| formula | case | functional | remark | result |
|---|---|---|---|---|
| Ti(0001) with one top-layer Ti atom replaced by H | H sitting off-center within the vacancy, E<sub>f</sub> of the vacancy included | rev-vdW-DF2 | magnetic, but relaxed without spin; metastable, as the impurity lies lower away from the site | height of H above the clean surface's top atoms -1.06 Å; displacement of H from the lattice site 2.02 Å; distance from H to the nearest Ti 1.96 Å; Bader charge of H -0.70 e; largest displacement of a host atom 0.16 Å |
| single H-for-Si substitution in the terminating Co/Si plane of CoSi<sub>2</sub>(110) | H sitting off-center within the vacancy, E<sub>f</sub> of the vacancy included | rev-vdW-DF2 | metastable, as the impurity lies lower away from the site | height of H above the clean surface's top atoms -0.19 Å; displacement of H from the lattice site 1.03 Å; distance from H to the nearest Co 1.61 Å; distance from H to the nearest Si 1.74 Å; Bader charge of H -0.37 e; largest displacement of a host atom 0.18 Å |
| H in place of one Pd atom 3.9 Å below the Pd(100) surface | H sits at the side of the vacancy, whose formation is included | rev-vdW-DF2 | - | height of H above the clean surface's top atoms -3.12 Å; displacement of H from the lattice site 1.35 Å; distance from H to the nearest Pd 1.80 Å; Bader charge of H -0.01 e; largest displacement of a host atom 0.08 Å |
| substitutional H at the Ru site 0.2 Å below the Ru/Si-terminated (110) surface of CsCl-type RuSi | H sitting off-center within the vacancy, E<sub>f</sub> of the vacancy included | rev-vdW-DF2 | - | height of H above the clean surface's top atoms 0.95 Å; displacement of H from the lattice site 2.22 Å; distance from H to the nearest Si 1.71 Å; distance from H to the nearest Ru 1.79 Å; Bader charge of H -0.43 e; largest displacement of a host atom 0.17 Å |
| hydrogen interstitial in the subsurface region of Ru(10-11) | weakest-bound H at 15.1 atoms/nm² (10/cell), most stable site at 2.15–4.3 Å depth, others still adsorbed | rev-vdW-DF2 | - | height of H above the clean surface's top atoms -3.17 Å; distance from H to the nearest Ru 1.93 Å; distance from H to the nearest other H of the layer 4.40 Å; Bader charge of H -0.18 e |
| subsurface interstitial H under the Si-terminated TaSi2(10-12) surface | the most weakly bound atom of an adsorbed layer of 9.8 H atoms/nm² (10 per cell), with the others left on the surface, most stable site 2.15 to 4.3 Å deep | rev-vdW-DF2 | - | height of H above the clean surface's top atoms -3.43 Å; distance from H to the nearest Si 1.85 Å; distance from H to the nearest Ta 1.90 Å; distance from H to the nearest other H of the layer 4.43 Å; Bader charge of H -0.53 e |
| H in place of one Rh atom 0.8 Å below the Si-terminated MnP-type RhSi(011) surface | axes b < a < c, H sits at the side of the vacancy, whose formation is included | rev-vdW-DF2 | metastable, as the impurity lies lower away from the site | height of H above the clean surface's top atoms -0.28 Å; displacement of H from the lattice site 1.40 Å; distance from H to the nearest Rh 1.71 Å; distance from H to the nearest Si 1.79 Å; Bader charge of H -0.32 e; largest displacement of a host atom 0.18 Å |
| single hydrogen atom substituted into the rhodium lattice 1.8 Å beneath the (100) face | H sitting off-center within the vacancy, E<sub>f</sub> of the vacancy included | rev-vdW-DF2 | - | height of H above the clean surface's top atoms 0.49 Å; displacement of H from the lattice site 2.32 Å; distance from H to the nearest Rh 1.95 Å; Bader charge of H -0.15 e; largest displacement of a host atom 0.10 Å |
| substitutional H at the Si site 0.7 Å below the Si/Ti-terminated TiSi(210) surface | axes b < c < a, H sits at the side of the vacancy, whose formation is included | rev-vdW-DF2 | - | height of H above the clean surface's top atoms 0.02 Å; displacement of H from the lattice site 1.27 Å; distance from H to the nearest Ti 1.87 Å; Bader charge of H -0.59 e; largest displacement of a host atom 0.13 Å |